Calculated properties

Within r²SCAN, 2H-TaS2 in P63/mmc (wavelength: 500, thickness: 10) is found to have a contrast of the reflectance between polarisations at 500 nm of 6 points.